Computed values

- Mg₆As₂O₁₁ (P1̄): PBE theoretical VBM–CBM gap 2.74 eV